1. Th2TeSe3 (Pmn21): r2SCAN+rVV10 magnetization M 0.0 μ_B/atom
2. Na7O3(OH) (R3m): DFT-r2SCAN density ρ 2.26 g/cc, energy relative to competing phases 42 meV atom⁻¹, energy of cohesion 3.10 eV/atom
3. YPt4B (P6/mmm), (0001) surface: DFT-r2SCAN surface energy γ 1.6 J m⁻²
4. Y$_6$N$_2$H$_4$As$_5$ (001) (C2/m, no. 12): r2SCAN+D4 WF 1.5 eV